{"compound": "AgZnGa2", "space_group": "Cmcm", "method": "PET-MAD-S 1.6 (machine-learned potential)", "mean atomic volume [Å³/atom]": 17.9}